First-principles data

crystal; system; functional; remark; result
8-cation-layer free-standing (100) slab of NaCl-type GaN (Fm-3m); uncovered surfaces; r2SCAN+rVV10; "not checked against measurements; the k-mesh can miss a band edge"; electron affinity measured from the bulk EC to the mean of the two surface vacuum levels 3.77 eV
dissociation of adsorbed CHCHCHCHCHC into adsorbed CHCHCH and CHCHC on the Si-terminated (112) surface of tetragonal MoSi2; -; harmonic transition-state theory on rev-vdW-DF2; this method missed its lab check on barriers; "log10 of the forward rate constant in s⁻¹ at 200 °C -2.0; log10 of the forward rate constant in s⁻¹ at 300 °C 0.6; log10 of the forward rate constant in s⁻¹ at 400 °C 2.4; lg(k_rev/s⁻¹) at 300 °C, site-normalised, unit coverages -0.3"
gaseous V(SiMe3)4; -; PBE0-D3(BJ); -; "minimum V-Si distance from the central atom to a ligand 2.398 Å; upper end of the range of central V to ligand Si distances 2.546 Å; intrinsic atomic orbital charge on the central V 0.61 e; Q_Bader of the central V 0.90 e"
Cp adsorbed on Ir(211); -; rev-vdW-DF2; -; "shortest adsorbate-to-substrate C–Ir bond distance 2.16 Å; maximum C–C bond distance in the adsorbate 1.50 Å"